vanadium diarsenide in C2/m, neutral vanadium-site vacancy, V-rich
functional: r2SCAN
unrelaxed defect formation energy: 3.89 eV
change in total magnetic moment: 0.0 μ_B

YMo6Te8 in R-3, neutral Te-site vacancy, site 6c at 0 0 0.24, Te-rich
functional: r2SCAN+rVV10
unrelaxed defect formation energy: 2.75 eV
change in total magnetic moment: 0.0 μ_B

RhSn4 in P3121, neutral Sn vacancy, site 3b at 0.08 0 5/6, Sn-rich
functional: r2SCAN
unrelaxed defect formation energy: 0.94 eV
change in total magnetic moment: 0.0 μ_B

Sc5Ge4 in Pnma, neutral Ge-site vacancy, site 8d at 0.22 0.04 0.03, Ge-rich
functional: r2SCAN
unrelaxed defect formation energy: 2.55 eV
change in total magnetic moment: 0.0 μ_B

PrZn3P3 in P6_3/mmc, neutral Zn-site vacancy, site 4f at 1/3 2/3 0.63, Zn-rich
functional: r2SCAN
unrelaxed defect formation energy: 1.94 eV
change in total magnetic moment excluding 4f moments: 0.0 μ_B

CuAu-ordered GaAlN2 in P-4m2, neutral Al vacancy, Al-rich
functional: r2SCAN
unrelaxed defect formation energy: 10.15 eV
change in total magnetic moment: 3 μ_B

SrNb4O11 in P6_322, neutral Nb-site vacancy, site 6g at 0.64 0 0, Nb-rich
functional: r2SCAN
unrelaxed defect formation energy: 19.58 eV
change in total magnetic moment: 1 μ_B

yttrium oxyfluoride in P2_1/c, neutral O-site vacancy, O-rich
functional: r2SCAN
unrelaxed defect formation energy: 7.20 eV
change in total magnetic moment: 0.0 μ_B